DFT results

## low quartz (SiO2), carbon-hydrogen pair (C(Si)–H(i)), charge +1, C1 symmetry, local vibrational mode: the 4th highest of 6, mostly of atoms other than the defect's H and C
r2SCAN meta-GGA results
remark: its lab check passed, but had no case like this; may lie within the host's longitudinal optical band
harmonic frequency: 1243 cm-1

## otherwise H-covered Si(001)-2×1, band of the symmetric Ge-H stretch of GeH3 bonded to Ge (one mode per cell) at the reacting site after the step Ge2H6(g) → GeH3* + GeH3* (at neighbouring atoms of two dimers in one row (bare Si and bare Ge)), 2.4 nm² cell
rev-vdW-DF2 results
remark: the product may have lower forms
harmonic vibrational frequency: 2036 cm-1

## monoclinic HfO2, hydrogen-oxygen pair (H(i)–O(i)), charge +1, at a 3-fold site of O, C1 symmetry, local vibrational mode: the highest of 4, mainly a stretch of O-H
HSE06 at r²SCAN's lattice results
harmonic frequency: 3594 cm-1

## β-Si3N4(0001) with NH2 and NH coverages of 6.0 and 6.0 nm⁻², band of the skeletal bend at C bonded to three C and Hf (mixed with the C-C stretch of CH3 bonded to C; skeletal bend at CH bonded to two C and Hf; the higher in wavenumber of 2 such; 4 modes per cell) at the reacting site after the step N-H* + Hf(MeCp)2Me(OMe) → N-Hf(MeCp)2(OMe)* + CH4, 1.5 nm² cell
DFT (PBEsol) results
remark: such values missed their lab check in r2SCAN+rVV10; the product may have lower forms; less sure, as it couples to atoms that were held
intensity-weighted centroid of the harmonic frequencies: 618 cm-1

## 4H-SiC, nitrogen-sulfur pair (N(C)–S(C)), 4H polytype, charge +1, Cs symmetry, local vibrational mode: the 2nd highest of 2, in a phonon gap
RPBE at r²SCAN's lattice results
remark: its lab check passed, but had no case like this
harmonic wavenumber for a supercell of 96 lattice sites with single-k-point sampling: 637 cm-1